tetragonal LiZn12 (I4/mmm, No. 139); r2SCAN; E-modulus: 50 GPa